Simulation summary

compound; space group; method; vibrational contribution to the free energy at 50 K [meV/atom]; vibrational contribution to the free energy at 100 K [meV/atom]; vibrational contribution to the free energy at 200 K [meV/atom]; vibrational contribution to the free energy at 298 K [meV/atom]; vibrational contribution to the free energy at 600 K [meV/atom]; vibrational contribution to the free energy at 1000 K [meV/atom]
CdBe4Te5; I-4m2; r²SCAN+rVV10; 44; 40; 22; -5; -129; -350
Sr2Fe2OS2F2; I4/mmm; r2SCAN meta-GGA; 39; 36; 21; -5; -125; -342
Ba2NiZrS5; Cmc21; r²SCAN+rVV10; 33; 29; 10; -20; -153; -389
TiV3O9; Cc; r²SCAN+U; 72; 70; 60; 43; -44; -215
CuAsSe; Pbcn; r2SCAN meta-GGA; 28; 23; 1; -31; -175; -424
Sr4MnTiO8; Cmmm; r²SCAN+U; 58; 57; 47; 28; -65; -245
Ca4SeS3; P2/c; r2SCAN meta-GGA; 35; 32; 17; -9; -131; -351
Mg2CrWO6; P1; r²SCAN+U; 73; 72; 66; 53; -21; -174